Simulation summary

Q: What does PBEsol+DMFT give for a (110)-oriented intermetallic Ta₂WMn surface (space group Fm3̄m) (8.8 Å thin film)?
A: The largest persistent d-electron local moment in the paramagnet is 1.636 μB, the max. d-shell μ_inst is 2.574 μB and the quasi-particle mass in units of the bare band mass is 1.717.

Q: What does r²SCAN give for intermetallic V₁₂Ga₃Sn (space group Pmmm)?
A: The unit-cell parameter a is 4.824 Å, the unit cell dimension b is 4.828 Å and the cell length c is 9.511 Å.

Task: estimate the LDA result for a slab model of the (110) surface of cesium thallium manganese chloride (Cs₂TlMnCl₆) (thickness ≈ 8 Å, indices referred to the ordered cell, I substituted for the outermost Cl).
Answer: near-Fermi-level density of states (DOS, window half-width ≈ 0.2 eV) 0.201 states/eV per atom, spin polarization near EF 83.55 % and largest atomic spin magnetic moment 3.869 μB

Task: estimate the PET-OMAD-S (machine-learned potential) result for intermetallic SrRh₂Sn₂ (space group P4/nmm).
Answer: c44 28.63 GPa, Poisson's ratio from the Hill-averaged bulk and shear moduli 0.364, longitudinal wave velocity of the polycrystalline aggregate 4.119 km/s, vt (polycrystal) 1.905 km/s and Debye temperature from elastic wave velocities 229.5 K

Task: estimate the PET-OMAD-S (machine-learned potential) result for Mg₄HgCdS₄Se₂ (space group Pm).
Answer: mean atomic volume 24.5 Å³ per atom

Q: What does TM give for I replacing Te (I_Te) in rubidium sodium lithium telluride (Rb₂NaLiTe₂) (space group P4̄m2) (1 in every 8 substituted)?
A: The calculated maximum gap around the Fermi energy is 1.985 eV and the calculated E_LUMO − E_HOMO is 0.000 eV.

Q: What does r²SCAN give for ZrRb₂Cl₄Br₂ (space group I4/m) (remark: doubtful)?
A: The hole effective mass (harmonic mean over directions) is 1.899 m_0.

Task: estimate the r²SCAN+SOC result for a (100)-oriented intermetallic Pt₂Ag surface (space group P2₁/m) (8.1 Å thin film) (remark: doubtful: it includes the strain energy of another functional's geometry).
Answer: surface energy γ 1.43 J/m2